Task: estimate the PBEsol result for tetragonal Al5NiP8Si2 (space group No. 119).
Answer: magnetic moment per atom 0.00 μB per atom

Task: estimate the r²SCAN+rVV10 result for monoclinic BiSbSe4 (space group No. 8).
Answer: magnetic moment per atom 0.00 μB per atom